Computed values

The (10-10) surface plane of calcium copper arsenide CaCuAs (P-62m, No. 189) (film thickness 5.8 Å) was studied in DFT (PBEsol), where its surface formation energy equals 1.12 J m-2.